Computed values

At the optB88-vdW//r2SCAN+rVV10 level, the reaction O-H* + Ru(EtCp)2 → O-Ru(EtCp)* + EtCpH (Ru(EtCp)2 = bis(ethylcyclopentadienyl)ruthenium) at a full inhibitor layer of pivalic acid (bound by tBuCOOH + OH* → C5H9O2* + H2O; 2.8 per nm²) on a-SiO$_{2}$ with an OH site density of 4.1 sites/nm² (1.45 nm² supercell) (remark: not checked against measurements; one patch of a glass that a learned potential made; the slab has a lower form) shows a TS energy relative to separated reactants of 2.19 eV, an E$_{TS}$ − E$_{IS}$, with the adsorbed state as initial state (IS) of 3.14 eV, a final-state energy with products adsorbed, relative to reactants at infinite separation of 1.44 eV and a net reaction energy with reactants and products at infinite separation of 1.64 eV.
At the r2SCAN ΔSCF level, an O atom (neighbours Ga at 1.93 Å (which has 4 O), In at 2.20 Å (5 O), In at 2.26 Å (5 O), In at 2.28 Å (5 O); 2.64 Å from the defect) at an O vacancy holding one H (charge -1; as H on metal; the missing O was bonded to 2 In and 1 Ga; nearest metals Ga at 1.8 Å, In at 2.2 Å, In at 2.5 Å, Ga at 3.2 Å and In at 3.5 Å) in InGaZnO$_{4}$ in a low-density amorphous state at 5.24 g/cm³ (remark: not checked against measurements; a learned potential made the glass; metals trap two of the electrons, and in HSE06 such forms are almost never as stable as charge +1; includes a lasting rearrangement of the glass; without the cell's charged background, about 0.2 eV higher per unit of positive charge) shows a ΔBE(O 1s) relative to the O mean in the defect-free film of 0.45 eV.
According to rev-vdW-DF2, the N$_{2}$H$_{4}$ adsorbate on the Mo(110) slab with a pre-existing adlayer of 1.7 Cp rings/nm² (surface cell area 1.75 nm²) (remark: this method missed its lab check on clean surfaces; the clean surface's cell may differ in width) has a coverage-induced change in adsorption energy from the clean surface (positive if weaker) of 0.30 eV.
According to r2SCAN ΔSCF, an In atom (neighbours O at 2.10, 2.13, 2.13, 2.14 and 2.15 Å; nearest metal Zn at 2.97 Å) in amorphous indium gallium zinc oxide with an atomic ratio of In:Ga:Zn = 2:1:2 (undefected host, quenched structure no. 3) (remark: not checked against measurements; a learned potential made the glass) has a ΔBE(In 3d) relative to the In mean in the defect-free film of -0.24 eV.
At the r2SCAN+rVV10 level, the band of the rock of NH3 bonded to Ga (mixed with the rock of NH2 bonded to Ga; wag of NH2 bonded to Ga; the lower in wavenumber of 2 such; 5 modes per cell) on GaN(0001) with NH$_{3}$ on one quarter of the topmost Ga atoms and NH$_{2}$ on all the others (cell area 1.0 nm²) (remark: not checked against measurements; the slab has an unscreened polarization field) shows an infrared intensity per cell for polarization perpendicular to the surface of 8.6 km/mol.
According to ωB97M-V//ωB97X-D3(BJ), the gas-phase dissociation SiMe3(OAc)⁻ → SiMe2(OAc) + CH3⁻ (remark: not checked against measurements; the ion is at best metastable) has a 0 K dissociation energy of 2.97 eV.
At the r2SCAN+rVV10 level, a surface Ru atom (bonded to 9 Ru, and to Si of the adsorbate; 0.1 Å above the adsorbate-free surface's top heavy atom; one of 2 alike) beside the adsorbed product of the step SiMe3* → SiMe2* + Me* (earlier: SiMe3(NMe2) dissociates at its bond to NMe2) on pristine ruthenium (0001) substrate (surface coverage 0.99 nm⁻²) (remark: the product may have lower forms) shows a shortest Ru–Ru bond of 2.61 angstrom, a length of the longest ruthenium–ruthenium bond of 2.80 angstrom and a ruthenium–silicon bond distance to the adsorbate of 2.41 angstrom.
According to r2SCAN+rVV10, the reaction Mo(NMe2)3* + H2 → MoH(NMe2)2* + HNMe2 on amorphous Si3N4 with 4.3 NH2 and 4.3 NH per nm², carrying the product of N-H* + Mo(NMe2)4 → N-Mo(NMe2)3* + HNMe2 (1.16 nm² supercell) (remark: one patch of a glass that a learned potential made; the reference surface relaxed to a lower form; the slab has a lower form) has an atoms-in-molecules (AIM) charge of the reacting Mo atom at the transition state of 1.85 e and an atoms-in-molecules (AIM) charge of the reacting N atom at the transition state of -1.18 e.